Simulation summary

We ran r2SCAN+D3(BJ) on C6H8I4Hg2N2 (space group #2) (at p = 8 GPa) and found that its lattice constant a is 3.927 Å, its lattice constant b is 7.470 Å, its lattice constant c is 10.37 Å, its density is 5.800 g/cm³, its mean distance to the nearest neighbour is 1.556 Å and its shortest distance from C to its first shell of neighbours is 1.082 Å.